Calculated properties

the gas-phase dissociative electron attachment e⁻ + C5F10O → CF3CFC(O)CF3 + CF3⁻, parent molecule: perfluoro(3-methyl-2-butanone) by PBE0-D3(BJ)//ωB97X-D3(BJ) (remark: not checked against measurements) → E_th (thermochemical, 0 K) 1.55 eV
gas-phase dissociative ionization e⁻ + BH2(iPr) → BH(iPr)⁺ (rearranged) + H + 2 e⁻ by PBE0-D3(BJ)//ωB97X-D3(BJ) (remark: not checked against measurements) → E_th (thermochemical, 0 K) 10.88 eV
the gas-phase dissociative electron attachment e⁻ + TiCl2(OMe)2 → TiCl(OMe)2⁻ + Cl by B2GP-PLYP-D3(BJ)//ωB97X-D3(BJ) (remark: not checked against measurements; a ground state's spin is unsure) → E_th (thermochemical, 0 K) 3.80 eV
electron-induced loss of a singly charged chlorine cation from gas-phase SiF2ClI leaving neutral SiF2I and 2 free electrons by ωB97M-V//ωB97X-D3(BJ) (remark: not checked against measurements) → E_th (thermochemical, 0 K) 17.82 eV